Computed values

Formula & Space group & System & Functional & Remark & Result \\
\hline
SrPbRu2O6 & I-42m, tetragonal & - & SevenNet-0 (machine-learned potential) & - & Γ-point frequency of the computational cell's topmost phonon branch 519.4 cm⁻¹ \\
Y2AlGaO6 & R-3 & - & SevenNet-0 (machine-learned potential) & - & Γ-point frequency of the computational cell's topmost phonon branch 695.8 cm⁻¹ \\
WS2 (tungsten disulphide) & Cm, monoclinic & - & PBE+D3(BJ) & - & Γ-point frequency of the computational cell's topmost phonon branch 431.3 cm⁻¹ \\
ordered InSb0.75As0.25 & P-43m, cubic & - & r2SCAN meta-GGA & doubtful & Γ-point frequency of the computational cell's topmost phonon branch 189.0 cm⁻¹ \\
SnGe3SeSTe2 & Pm, monoclinic & - & SevenNet-l3i5 (machine-learned potential) & - & Γ-point frequency of the computational cell's topmost phonon branch 232.4 cm⁻¹; enthalpy of mixing ΔH_mix from the Pm end members SnGe3Se2Te2 and SnGe3S2Te2 0.969 meV/atom \\
ordered ZnSe0.5S0.5 & P-4m2, tetragonal & - & PET-MAD-S 1.6 (machine-learned potential) & - & Γ-point frequency of the computational cell's topmost phonon branch 295.5 cm⁻¹; enthalpy of mixing ΔH_mix from the F-43m end members ZnS and ZnSe 10.92 meV/atom \\
Ga4AsP3 & P-43m & - & DFT (PBE) & - & Γ-point frequency of the computational cell's topmost phonon branch 338.1 cm⁻¹; enthalpy of mixing ΔH_mix from the F-43m end members GaAs and GaP 7.358 meV/atom \\
In3Ga5Te2Se2S4 & P3m1, trigonal & - & PBE+D3(BJ) & - & Γ-point frequency of the computational cell's topmost phonon branch 301.4 cm⁻¹ \\
Sr2HfTiO6 & Fm-3m, cubic & - & DFT (PBE) & - & Γ-point frequency of the computational cell's topmost phonon branch 824.8 cm⁻¹ \\
normal spinel magnesium aluminum oxide & - & - & rigid-ion Morse (force field) & - & Γ-point frequency of the computational cell's topmost phonon branch 942.6 cm⁻¹ \\
TaMoS4 & - & ultrathin sheet & MACE-MPA-0 (machine-learned potential) & - & Γ-point frequency of the computational cell's topmost phonon branch 375.3 cm⁻¹ \\
ScGaO3 & R3c, rhombohedral & - & r2SCAN meta-GGA & - & Γ-point frequency of the computational cell's topmost phonon branch 664.4 cm⁻¹ \\